Crystal  Case  Functional  Remark  Result
wurtzite Al0.67Sc0.33N(0001) thin-film capacitor with its top and bottom Mo(110) electrodes shorted together  8 cation planes thick, ordered alloy with zigzag chains of the rarer cation, bcc Mo strained to fit the film, single domain, with Si in place of all the outermost cations at its top interface, at the bottom electrode  PBEsol on r²SCAN+rVV10 geometries  the same calculation in r2SCAN+rVV10 missed its lab check; an interface reacted; includes any change in the interface's bonding  switching-induced shift of the electron injection barrier (P away from minus toward the electrode) -0.29 eV
BAs (F-43m) with Mg on 3.12% of the B sites (1.1×10²¹ cm⁻³)  periodic array of neutral dopants, at the undoped r2SCAN lattice, no spin-orbit coupling  LAK on r²SCAN geometries  the same calculation in HSE06 missed its lab check  calculated shift in band-gap energy when the undoped host is given as many holes, balanced by a uniform negative background charge 0.018 eV; hole effective mass from the plasma frequency (undoped host in jellium, same p) 0.358 m₀; unscreened plasma energy of the pristine host with as many holes and a uniform compensating background charge 2.10 eV